First-principles data

When KGaSiS4 [C2] is calculated with SevenNet-l3i5 (machine-learned potential), the bulk elastic modulus is 24 GPa.
When Nb2Cr3 [#139] is calculated with SevenNet-0 (machine-learned potential), the lowest q = 0 optical phonon frequency ν_opt (minus sign if imaginary) is 38.19 cm⁻¹.
We ran rMS-RPBEl on MoWTl2O8 [#71] and found that its calculated VBM–CBM gap is 0.0 eV.
We ran PBEsol on CrNbF6 [#123] (moments aligned ferromagnetically) and found that its DOS near EF (about ±0.2 eV) is 0.386 states/eV per atom, its spin polarization around the Fermi energy is -18.11 % and its largest on-site spin moment is 2.639 μ_B.
When HgAg4 [#71] is calculated with optPBE-vdW, the formation energy per atom is 0.0 eV atom⁻¹.
When Mn2Fe3Al4 [#164] is calculated with PBEsol, the bulk elastic modulus is 161 GPa.
We ran PET-MAD-S 1.6 (machine-learned potential) on AgBiF4 [#31] and found that its atomic volume is 14 Å³ per atom.
We ran r2SCAN on YCuSnS3 [#11] (-1.5% (001) biaxial strain) and found that its atomic volume is 22 Å³ per atom.